Simulation summary

Compound	Space group	Functional	Remark	Highest-frequency Γ mode without LO–TO splitting [cm⁻¹]
Nb4VCN4	P-6m2, no. 187	HSE06	without LO-TO splitting	701